dissociation of adsorbed NiN into adsorbed Ni and N on Al-terminated Ni2Al3(10-11) | harmonic transition-state theory on RPBE//rev-vdW-DF2 (remark: the saddle has no imaginary mode on a rigid slab; the saddle is mainly another motion than the bond's breaking) | log₁₀ of the forward rate constant k_f (s⁻¹) at 200 °C 12.6 | log₁₀ of the forward rate constant k_f (s⁻¹) at 300 °C 12.6 | log₁₀ of the forward rate constant k_f (s⁻¹) at 400 °C 12.6 | log10 of the reverse rate constant in s⁻¹ at 300 °C, per site at unit coverages -1.8
zirconium substituting for zinc at the 180-degree domain wall on (21-30) in wurtzite ZnO, an IDB* with a kink every 2½ cells, whose step moves those kinks, charge +2, one defect per 89 Å² of wall | PBEsol on r²SCAN+rVV10 geometries (remark: not checked against measurements) | energy barrier for moving the defect-free domain wall over the same wall area 0.482 eV